Computed values

When a zinc substitutional on copper (Zn_Cu) in Pt2CuAl in Pmmm (1 in 8) is calculated with r2SCAN+rVV10 (remark: doubtful), the substitution energy is -0.6 eV. When a neutral zinc-on-aluminum antisite defect (Zn_Al) (site 1 of 3) in ordered BaMg0.5Zn1.5Al2 in P-4m2 (30-atom cell) is calculated with DFT (PBEsol), the density of states within about 0.4 eV of the Fermi level is 0.555 states/eV per atom. When the (001) surface of GaNbO4 in P2/c (4.9 Å film) is calculated with HSE06 hybrid DFT, the calculated smallest direct gap is 4.329 eV. We ran r2SCAN meta-GGA on La8AgSn2 in C2/m and found that its lattice constant a is 20.27 Å, its lattice constant b is 5.369 Å, its lattice constant c is 7.045 Å, its density is 6.595 g/cm³, its mean distance to the nearest neighbour is 3.241 Å and its β of the conventional cell is 106.9 °.